Cu4 Sn1 Sr1 (F-43m), Cu-site Mn (MnCu), 1 out of 16
functional: DFT (r2SCAN)
remark: doubtful: the moment doesn't fit the electron count, so bands are partly filled on this k-mesh
calculated occupied-unoccupied gap: 0.000 eV

ZrV2B2 (I4/mmm), Nb substituting for V, 1 in 10
functional: optB88-vdW
N(E) within ~0.4 eV of EF: 0.522 states/eV per atom

Ag2 Bi1 Sb1 Se4 (Imma)
functional: SG4
remark: doubtful: the gap is so narrow that the bands may be crossed or inverted
calculated minimum direct band gap: 0.879 eV

C2 Co1 Gd1 (Cc)
functional: DFT (r2SCAN)
calculated VBM–CBM gap: 0.00 eV

ZrP2O6F2 (P-3m1), sheet, 1 layer
functional: SevenNet-0+D3(BJ) (machine-learned potential)
cleaving energy: 0.33 J/m²

Al3 Cu1 Ge2 Y3 (P31m)
functional: DFT-PBEsol
N(E) within ~0.4 eV of EF: 0.419 states/eV per atom

As2 Ir2 Se1 Te1 (P2_1)
functional: vdW-DF2
formation energy from the elements: -0.23 eV atom⁻¹

C2 N6 Nb3 Ti5 (Pm), Nb-site Sn (SnNb) (next to 1 C and 5 N), 1 out of 6
functional: HSE12s
N(E) within ~0.4 eV of EF: 0.323 states/eV per atom

C1 Hf2 Mg1 (R3m), C-site Cl (ClC), 1 out of 7
functional: hybrid DFT (HSE06)
N(E) within ~0.4 eV of EF: 0.410 states/eV per atom

BiTeS (C2/m), (010) surface, 4.3 Å film
functional: DFT-PBEsol
E_vac − E_VBM: 4.62 eV

Ba1 Co4 P4 Y1 (P4/mmm), (101)-oriented surface, d_slab = 14.1 Å
functional: HISS
remark: doubtful: it includes the strain energy of another functional's geometry
specific surface energy: 1.17 J/m²

Co1 Na2 O4 Sr1 (I-4), (100)-oriented surface, d_slab = 8.5 Å
functional: r2SCAN+rVV10
total magnetic moment per atom: 0.38 μB per atom